gas-phase electron-impact dissociative ionization ZrCl(OH)₂ + e⁻ → OH⁺ + ZrCl(OH) + 2e⁻ by PBE0-D3(BJ)//ωB97X-D3(BJ) (remark: not checked against measurements; a ground state's spin is unsure) → thermochemical threshold energy at 0 K 18.49 eV